B2 AuZn, neutral gold vacancy (V_Au), periodic cell with 32 atoms by r²SCAN => density of states within about 0.4 eV of the Fermi level 0.238 states/eV per atom
NbBi (space group I41md, no. 109), (1 1 0) surface, 6.8 Å thick by HSE => work function 3.79 eV
Co2PtNi2 (space group R3m) by r²SCAN => magnetic moment 1.10 μB per atom
Y6AlGaC2 (space group Fm-3m), neutral Y vacancy, 30-atom cell by GGA-PBEsol => theoretical gap between filled and empty levels 0.000 eV
SnSi3Ge4 (space group C2, no. 5), iron on the silicon site (Fe_Si) (site 2 of 3), substitution level 1/12 by GGA-PBEsol => theoretical gap between filled and empty levels 0.000 eV
C15 ZrMo2 (space group Fd-3m), neutral Mo vacancy, 24-atom cell, Mo-rich by r²SCAN => formation energy 3.64 eV
SnGeSb2 (space group R3m), Se substituting for Sb (next to 1 Ge and 3 Sn), 6.25% Se by GGA-PBE => density of states within about 0.4 eV of the Fermi level 0.389 states/eV per atom
CdMgMoWO8 (space group P2) by GGA-PBE => density 6.233 g/cm³, mean distance to the nearest neighbour 1.892 Å, lattice constant a 4.903 Å, lattice constant b 5.876 Å, lattice constant c 5.035 Å, β of the conventional cell 90.94 °